| formula | symmetry | system | functional | remark | surface energy σ [J m-2] | measured |
|---|---|---|---|---|---|---|
| NiPdSi2 | #31 | (100) face, 10.2 Å film | SevenNet-l3i5 (machine-learned potential) | - | 1.43 | - |
| In3P2Sb | Imm2 | (010) surface, 13.1 Å film | PBE | - | 0.57 | - |
| alpha-cristobalite SiO2 | P41212 | (100) surface, 5.0 Å film | Vashishta (force field) | doubtful: this method may have relaxed the cell to another structure than the given one | 0.44 | SiO2 (phase not stated): mean surface energy 0.287 J/m² |
| ordered Mg0.5Zn0.5Se | #156 | (11-20) face, 6.1 Å film | PET-OMAD-S (machine-learned potential) | - | 0.40 | - |
| AlKTe2 | #140 | (101) face, 10.7 Å film | PBE+D3 | doubtful: it includes the strain energy of another functional's geometry | 0.48 | - |
| CoCu | P-6m2 | (11-20) surface, 7.4 Å film | PBEsol | - | 2.34 | - |
| O3PbS | #11 | (010) face, 5.4 Å film | PBE | - | 0.22 | - |
| ordered Sn0.5Ge0.5O2 | #65 | (010) face, 6.6 Å film | PBE+D3(BJ) | doubtful: it includes the strain energy of another functional's geometry | 1.07 | - |
| B20 GeRu | - | (001) face, 4.8 Å film | PBEsol | - | 1.54 | - |
| TeZn | - | (110) face, 10.7 Å film | r2SCAN+D3(BJ) | doubtful: it includes the strain energy of another functional's geometry | 0.46 | surface energy 0.56 J/m² ((110) face, fracture energy, fracture experiments) |
| ordered Ga0.4Al0.6P0.2As0.8 | #119 | (100) face, 8.0 Å film | PET-MAD-S 1.6 (machine-learned potential) | - | 0.81 | - |
| Be2Cr | #194 | (10-10) face, 10.9 Å film | LDA | doubtful: it includes the strain energy of another functional's geometry | 3.68 | - |
| As2InTi | #156 | (11-20) face, 6.3 Å film | PBE | - | 0.37 | - |
| Ni4Pd | #12 | (100) face, 10.8 Å film | PET-OMat-S (machine-learned potential) | - | 1.96 | - |
| monoclinic O2Zr | - | (010) face, 5.2 Å film | SevenNet-l3i5 (machine-learned potential) | - | 1.97 | O2Zr (monoclinic, P21/c): mean surface energy 3.4 J/m² (surface enthalpy, anhydrous surface, averaged over facets, calorimetry on nanoparticles) |
| Cu2Sb-type AlGeMn | - | (100) face, 5.8 Å film | LDA | doubtful: it includes the strain energy of another functional's geometry | 1.79 | - |